Calculated properties

[DFT-r2SCAN] Sc3Zn7Ga2 (C2/m, #12): shortest interatomic distance = 2.552 Å
[DFT-HSE06] Pb7S3Se4 (C2/m, #12): shortest interatomic distance = 2.978 Å
[DFT-HSE06] Pb3SnS4 (P21/m, #11): shortest interatomic distance = 2.621 Å
[DFT-PBEsol] Au3Ag2Sn2 (C2/m, #12): shortest interatomic distance = 2.794 Å
[DFT-r2SCAN] ordered Mg0.5Cd0.5Te (C2/m, #12): shortest interatomic distance = 2.988 Å
[DFT-r2SCAN] Mg5VO6 (C2/m, #12): shortest interatomic distance = 2.075 Å
[DFT-r2SCAN] BaCu4P2 (C2/m, #12): shortest interatomic distance = 2.266 Å
[DFT-r2SCAN] ZrTiTe3 (P21/m, #11): shortest interatomic distance = 2.746 Å
[DFT-PBEsol] V9Ir (C2/m, #12): shortest interatomic distance = 2.503 Å
[DFT-HSE06] Sr2AlGeP (P21/m): shortest interatomic distance = 2.278 Å
[DFT-r2SCAN] ordered Mg0.25Zn0.75O (P21/m, #11): shortest interatomic distance = 2.101 Å
[DFT-r2SCAN] La6GeTe3S2 (C2/m): shortest interatomic distance = 2.992 Å
[DFT-r2SCAN] Ca3Ga2Ge4 (C2/m, #12): shortest interatomic distance = 2.500 Å
[DFT-HSE06] ScIn3S6 (P21/m, #11): shortest interatomic distance = 2.512 Å
[DFT-r2SCAN] Y3Te2S2 (C2/m): shortest interatomic distance = 2.788 Å
[DFT-r2SCAN] Ag3Zn3Al2 (C2/m, #12): shortest interatomic distance = 2.580 Å
[DFT-r2SCAN] TiTa2W8 (C2/m, #12): shortest interatomic distance = 2.724 Å
[DFT-HSE06] KNaZnO2 (C2/c, #15): shortest interatomic distance = 1.973 Å
[DFT-HSE06] Ga2AlAsSe3 (Cm, #8): shortest interatomic distance = 2.309 Å
[DFT-HSE06] BeTlCl3 (C2/m, #12): shortest interatomic distance = 1.978 Å
[DFT-HSE06] Ba2CaB2S6 (C2/m): shortest interatomic distance = 1.803 Å
[DFT-r2SCAN] Y5SiSe5 (C2/m, #12): shortest interatomic distance = 2.819 Å